Simulation summary

| compound | symmetry | system | method | remark | E$_{form}$ [eV atom⁻¹] | observed |
|---|---|---|---|---|---|---|
| SrGa2ZrO6 | R32 | - | revPBE | doubtful: it includes the strain energy of another functional's geometry | -2.14 | - |
| monoclinic FeCo$_{2}$NiB$_{4}$ | #6 | - | DFT-r2SCAN | doubtful: it includes the strain energy of another functional's geometry | -0.26 | - |
| trigonal In$_{2}$GaP$_{3}$ | #156 | - | DFT (LDA) | doubtful: it includes the strain energy of another functional's geometry | -0.25 | - |
| Sn4S5Se3 | Cm | Cm order with 50% unlike pairs | r²SCAN+D3(BJ) | doubtful: it includes the strain energy of another functional's geometry | -0.53 | - |
| TiRuO3 | R3c | - | SevenNet-l3i5 (machine-learned potential) | - | -1.89 | - |
| Hf2TiMoN4 | P4mm | - | DFT-PBEsol | doubtful: it includes the strain energy of another functional's geometry | -1.48 | - |
| Be3HgO4 | Amm2 | - | r²SCAN+rVV10 | doubtful: it includes the strain energy of another functional's geometry | -2.05 | - |
| alpha-SnO | P4/nmm | - | DFT-r2SCAN | doubtful: it includes the strain energy of another functional's geometry | -1.39 | formation enthalpy = -67.7 kcal/mol (291 K) |